DFT results

Compound  System  Functional  Remark  Result
freestanding (010)-oriented nonpolar Pbcn ZrO2 thin film with a thickness of 6 cation layers  top and bottom surfaces each with 2 H2O added per 26 Å², Miller indices of the 5.0 × 5.6 × 5.2 Å cell  one-shot HSE06 on r²SCAN+rVV10 orbitals and geometries  the same calculation in r2SCAN+rVV10 missed its lab check; the Pbcn crystal isn't quite a minimum; the bare film is only metastable; it may have no barrier to the lower form; only metastable  ΔE per adsorbed H2O with respect to the clean film (negative when adsorption is favored) -1.966 eV
substrate-free HfO2 film 5 cation layers thick, cut parallel to the (101) plane of the tetragonal P42/nmc crystal  4 O replaced with 4 NH per face per 45 Å² surface unit cell, indices based on a 3.6 × 3.6 × 5.2 Å unit cell  LDA on r²SCAN+rVV10 geometries  not checked against measurements; the bare film is only metastable; it may have no barrier to the lower form; only metastable  substitution energy relative to the clean slab, per O replaced by NH, with NH3 as reactant and H2O as by-product (negative if exothermic) 1.042 eV
a free-standing (010) film of 6 cation layers cut from antipolar orthorhombic (Pbca) Hf0.5Zr0.5O2  indexed on a 10.0 × 5.2 × 5.1 Å cell, Hf and Zr in alternate planes, with 2 H2O taken up on each face per 51 Å² cell  PBEsol on r²SCAN+rVV10 geometries  the same calculation in r2SCAN+rVV10 missed its lab check; the bare film is only metastable  ΔE per adsorbed H2O with respect to the clean film (negative when adsorption is favored) -2.088 eV